Formula  System  Theory  Remark  Result
Co at the symmetric [1-100] tilt grain boundary with (11-24) boundary plane in hcp Ru  substituting on the most open Ru site, one solute atom per 0.65 nm²  r²SCAN  this method missed its lab check  energy change on moving the solute from a substitutional site in bulk Ru to the segregation site -0.20 eV
Al at the Ru(0001)/bcc Ta(110) coincidence interface  substituting on the most open Ru site, one solute atom per 0.76 nm², matched at 6:5 surface cells, rotated by 19.5°, Ta strained by 0.2% and -1.8%  r²SCAN  not checked against measurements; an idealized interface, with no sites tried inside the Ta  energy change on moving the solute from a substitutional site in bulk Ru to the segregation site -0.09 eV
interfacial Zn in the Ru(0001)/N-TiN(111) coincidence interface (N-terminated TiN)  substituting on the most compressed Ru site, one solute atom per 1.01 nm², matched at 16:13 surface cells, rotated by 13.9°, TiN strained by 0.3% and 0.3%  r²SCAN  not checked against measurements; an idealized interface, with no sites tried inside the TiN  energy change on moving the solute from a substitutional site in bulk Ru to the segregation site -0.65 eV
Si at the Ru(0001)/O-terminated α-quartz SiO2(0001) coincidence interface  one solute atom per 0.82 nm², matched at 13:4 surface cells, rotated by 13.9°, SiO2 strained by -0.9% and -0.9%  r²SCAN  not checked against measurements; an idealized interface, with no sites tried inside the SiO2; a lower, rearranged form isn't counted  segregation energy at the most stable site, relative to a substitutional site in bulk Ru (negative = favorable segregation) -2.01 eV